First-principles data

Q: What does PBEsol give for In2O3 (P-3m1)?
A: The electron band mass is 0.12 mₑ.
When In2O3 (cubic, Ia-3) is measured, the electron mass is 0.3 m_e.

Q: What does PBE give for tetragonal NiPtTi2Ge2 (No. 115)?
A: The electron band mass is 0.95 mₑ.

Task: estimate the PBEsol result for tetragonal Ti2SrPbO6 (No. 99) (remark: doubtful).
Answer: electron band mass 0.63 mₑ

Task: estimate the LDA result for cubic perovskite lead titanium oxide (pressurized to 4 GPa).
Answer: electron band mass 0.63 mₑ

Task: estimate the r2SCAN result for orthorhombic TaBiSr2O6 (No. 38).
Answer: electron band mass 0.91 mₑ

Q: What does PBE give for monoclinic Ga2ScYN4 (No. 8)?
A: The electron band mass is 0.18 mₑ.

Q: What does PBE give for rhombohedral SnZnCdGeO6 (No. 146)?
A: The electron band mass is 0.19 mₑ.

Task: estimate the PBE result for monoclinic Ge2SSe (No. 11) (+4.5% shear deformation between [100] and [010]).
Answer: electron band mass 0.24 mₑ

Q: What does LAK give for tetragonal Zr2LaKO6 (No. 121) ((001) biaxial strain, ε = -1.2%)?
A: The electron band mass is 1.25 mₑ.

Q: What does LDA give for cubic Sn3N4 (tin(IV) nitride) (No. 220)?
A: The electron band mass is 0.10 mₑ.

Q: What does PBEsol give for tetragonal Hf3SiO8 (No. 121)?
A: The electron band mass is 1.34 mₑ.

Q: What does SCAN give for monoclinic Cu2GeO2 (No. 15)?
A: The electron band mass is 0.53 mₑ.